{"formula": "ZnSiN2", "sg": "P3m1", "xc": "GGA-PBEsol", "hole effective mass mh* harmonically averaged over directions [mₑ]": 0.638, "G_Hill [GPa]": 94.89, "isotropic Young's modulus in the Voigt–Reuss–Hill (VRH) scheme [GPa]": 243.2, "elastic stiffness coefficient c11 [GPa]": 321.6, "elastic stiffness coefficient c12 [GPa]": 126.7}